First-principles data

| formula | space group | case | functional | result |
|---|---|---|---|---|
| 6H-SiC | P63mc | Pd substituting for Si (site 3 of 3), 1 in 24 | mBEEF | calculated gap between the highest occupied and lowest unoccupied levels 0.111 eV |
| Cl2MgO8 | P2_1/c | N substitutional on O (N_O) (site 4 of 4), substitution level 1/32 | DD-PBE0 | calculated gap between the highest occupied and lowest unoccupied levels 5.742 eV; net magnetic moment of the simulation cell (spin only) 1 Bohr magnetons; highest spin moment of any atom 0.544 Bohr magnetons |